Computed values

compound & symmetry & theory & E$_f$ [eV atom⁻¹] \\
\hline
Sr$_2$Pt$_3$Zn & P6$_3$/mmc, no. 194 & DFT (r2SCAN) & -0.84 \\
Cs$_2$CdSnCl$_6$ & Fm$\bar{3}$m, no. 225 & r2SCAN+rVV10 & -1.78 \\
Hf2Zr4Ga3C3 & C2/c & DFT (r2SCAN) & -0.84 \\
Y$_3$Mg$_3$AuAl$_2$ & P$\bar{6}$2m, no. 189 & DFT (r2SCAN) & -0.51 \\
HgMnGa$_4$Se$_8$ & C2, no. 5 & r2SCAN+rVV10 & -0.68 \\
Sr$_2$Pd$_4$Ge$_3$Bi & P$\bar{4}$m2, no. 115 & DFT (r2SCAN) & -0.67 \\
La$_2$Pd$_3$ZnGa$_4$ & P$\bar{4}$m2, no. 115 & DFT (r2SCAN) & -0.79 \\
YPSe & Pnma, no. 62 & DFT (r2SCAN) & -1.66 \\
Eu5Bi3 & P63/mcm & r2SCAN+rVV10 & -1.07 \\
FrMn5Te8 & C2/m & r2SCAN+rVV10 & -0.57 \\
C$_{12}$H$_{30}$IKN$_6$O$_6$ & R$\bar{3}$, no. 148 & r2SCAN+rVV10 & -0.42 \\
Rb$_5$KAt$_6$ & C2/m, no. 12 & r2SCAN+rVV10 & -1.51 \\
VCuZn$_6$ & P4/mmm, no. 123 & DFT (r2SCAN) & -0.04 \\
C$_{16}$H$_{18}$ClNO & P$\bar{1}$, no. 2 & r2SCAN+rVV10 & -0.11 \\
NbMo$_2$Cr & F$\bar{4}$3m, no. 216 & DFT (r2SCAN) & 0.06 \\
Rb$_3$SiF$_7$ & P4/mbm, no. 127 & DFT (r2SCAN) & -3.33 \\
Hf$_3$TaMn$_4$ & P4/mmm, no. 123 & DFT (r2SCAN) & -0.02 \\
KHgPS4 & P21/m & r2SCAN+rVV10 & -0.60 \\
Pt$_2$HfGe & Cmcm, no. 63 & DFT (r2SCAN) & -0.90 \\
Sc$_3$AsP$_2$ & P$\bar{3}$m1, no. 164 & DFT (r2SCAN) & -1.66 \\
SrMgGa$_2$Al & I$\bar{4}$m2, no. 119 & DFT (r2SCAN) & -0.44 \\
C$_{20}$H$_{16}$N$_6$O$_8$S$_2$ & P$\bar{1}$, no. 2 & r2SCAN+rVV10 & -0.22 \\
SrLaSn$_2$ & P4/mmm, no. 123 & DFT (r2SCAN) & -0.74 \\
NaCuMnCl$_5$ & C2/c, no. 15 & r2SCAN+U+rVV10 & -1.26 \\